Calculated properties

| Crystal | Space group | Method | Remark | ΔH_f [eV/atom] | expt. |
|---|---|---|---|---|---|
| palladium aluminum fluoride PdAlF6 | C2/m | vdW-DF3-opt2 | - | -2.33 | - |
| intermetallic Sr4Ag3AuBi4 | Cm | DFT-r2SCAN | - | -0.75 | - |
| ordered AlSb0.4As0.6 | Cm | DFT-HSE06 | doubtful: it includes the strain energy of another functional's geometry | -0.47 | - |
| Ga3P2As | P-4m2 | DFT-r2SCAN | - | -0.50 | - |
| Ga4AlAs4N | P1 | DFT-PBEsol | - | -0.34 | - |
| intermetallic Zr2TiCu2In3 | Amm2 | DFT-PBEsol | - | -0.25 | - |
| intermetallic TaMoPt2Al4 | Pmmm | BEEF-vdW | - | -0.47 | - |
| lanthanum aluminum silicide LaAlSi | P-6m2 | DFT-PBEsol | - | -0.69 | - |
| Zn4Hg2Se2TeS3 | C2 | SevenNet-0 (machine-learned potential) | - | -0.50 | - |
| intermetallic BaPtGa3 | I4mm | TM | - | -0.63 | - |
| RbAgSi2 | P4/mmm | DFT-r2SCAN | - | 0.51 | - |
| Ag2ZnSiSe2S2 | C2 | DFT (LDA) | - | -0.45 | - |
| ScIn3O6 | R3 | DFT (LDA) | doubtful: it includes the strain energy of another functional's geometry | -2.41 | - |
| LiNO2 | Imm2 | WC | doubtful: it includes the strain energy of another functional's geometry | -0.92 | LiNO2 (phase not stated): formation enthalpy = -0.9649 eV/atom (298 K) |
| zirconium tin platinum telluride Zr2SnPtTe8 | P3m1 | r2SCAN+D3(BJ) | - | -0.67 | - |
| ordered Ga0.625Al0.375Sb | Amm2 | DFT-r2SCAN | - | -0.24 | - |
| sodium silver gold fluoride Na2AgAuF8 | Fmmm | MS0 | - | -1.76 | - |
| CdBr2 | Fm-3m | DFT-HSE06 | - | -0.75 | CdBr2 (C19, R-3m): formation enthalpy = -316.2 kJ/mol (298.15 K) |
| CsNO3 | Pmmn | DFT-r2SCAN | - | -1.07 | CsNO3 (P31): formation enthalpy = -506 kJ/mol, or -1.049 eV/atom (298 K) |
| Ag2AuTlTiO4 | P-42m | DFT-r2SCAN | - | -0.94 | - |
| ordered Hg0.6Zn0.4Se | R3m | optPBE-vdW | - | -0.33 | - |
| intermetallic WPt | Amm2 | MACE-MPA-0 (machine-learned potential) | - | -0.18 | - |
| Ag2ZnGeSe4 | I-42m | DFT (LDA) | doubtful: it includes the strain energy of another functional's geometry | -0.22 | - |
| calcium magnesium rhodium nitride CaMg3Rh4N4 | I4/mmm | DFT-PBEsol | - | -0.41 | - |
| zinc tantalum boride ZnTa3B8 | P6/mmm | SevenNet-0 (machine-learned potential) | - | -0.48 | - |
| intermetallic Hg5Cu | P4/mmm | TM | - | 0.07 | - |
| rubidium iron selenide RbFeSe2 | I-4m2 | DFT (LDA) | not the ground state; doubtful | -0.54 | - |
| AlAsSiSe | P3m1 | MACE-MPA-0+D3(BJ) (machine-learned potential) | - | -0.36 | - |
| Pb2Cd2S3Te | Pm | r2SCAN+rVV10 | - | -0.60 | - |
| yttrium ruthenium copper carbide YRu2Cu2C | P4/mmm | DFT-r2SCAN | - | -0.13 | - |
| Sn3PbS3Se | Cm | DFT-HSE06 | - | -0.41 | - |
| Al3GaAsSb3 | Pmm2 | DFT-PBEsol | - | -0.16 | - |